Simulation summary

According to vdW-DF-C09, the tetragonal TiTa₂ (110) surface (I4/mmm) (9.3 Å film) has a DOS within ~0.2 eV of EF of 1.472 states/eV per atom.

At the DFT-HSE06 level, the cubic Mn₂CoZn (110) surface (F4̄3m) (8.0 Å film) shows a computed VBM–CBM gap of 0.0 eV.

At the r2SCAN+D3(BJ) level, a neutral Au vacancy in Au (R-3m) (27-atom cell, from the pure elements) shows an E_f of 0.6 eV. Experimentally, Au (Fm-3m) has a vacancy formation energy of 94.5 kJ/mol.

According to rMS-RPBEl, a Sn-on-Ge substitution (site 1 of 3) in orthorhombic Ca₂Ir₃NiGe₄ (C222) (1 in 12) has a DOS within ~0.4 eV of EF of 0.539 states/eV per atom.